Li2Al2SeSCl4 (P-1) | HSE06 | calculated Eg: 4.4 eV
HfCeO4 (P-4m2, No. 115) | r²SCAN | calculated Eg: 2.3 eV
MgLi2S2 (P-3m1, No. 164) | r²SCANh | calculated Eg: 4.8 eV
Ag2NaF3 (R-3m, No. 166) | DD-RSH-CAM with spin-orbit coupling | calculated Eg: 4.3 eV
Hg2CsI5 (P321, No. 150) | HSE06 | calculated Eg: 2.2 eV
SnHg3F6 (C2/m, No. 12) | an optimally tuned hybrid with spin-orbit coupling | calculated Eg: 3.9 eV
Ca2PF (R-3m) | r²SCAN | calculated Eg: 1.7 eV
CdAl2S4 (I-42m) | HSEsol | calculated Eg: 3.6 eV; vs lab value: CdAl2S4 (tetragonal, I-4): band gap = 4.2 eV (approximate)
Y3Cu3O8 (Cm) | r²SCAN | calculated Eg: 0.0 eV
gamma-FeO2H (Cmc21, No. 36) | r²SCAN+U | calculated Eg: 2.4 eV
Co2BaO4 (P21/m, No. 11) | HSE06 | calculated Eg: 3.8 eV
InBa2O3Cl (P4/nmm, No. 129) | r²SCAN | calculated Eg: 2.6 eV
Mn2MgO4 (Imma, No. 74) | r²SCAN+U | calculated Eg: 0.7 eV
PdNa2H3 (Cmmm, No. 65) | r²SCANh | calculated Eg: 2.3 eV
Ga2TeS2 (I41md, No. 109) | DD-RSH-CAM with spin-orbit coupling | calculated Eg: 3.4 eV
LaNi3CuZn (P-6m2) | r²SCAN | calculated Eg: 0.0 eV
Y3AuO6 (P-1), no spin | r²SCAN | calculated Eg: 2.3 eV
Pb2CaTeO6 (R-3, No. 148) | HSE06 | calculated Eg: 4.3 eV
HfHgO3 (R-3c, No. 167) | HSE06 | calculated Eg: 2.8 eV
CsZnScSe3 (Cmcm) | HSE06 | calculated Eg: 2.6 eV
NpCrBa2O6 (Fm-3m, No. 225) | PBEsol | calculated Eg: 0.0 eV
BiBO3 (P21, No. 4) | HSE06 | calculated Eg: 4.0 eV
AlNaF4 (Cmcm, No. 63) | HSE06 | calculated Eg: 8.8 eV
RbBF4 (P4/nbm) | HSE06 | calculated Eg: 9.7 eV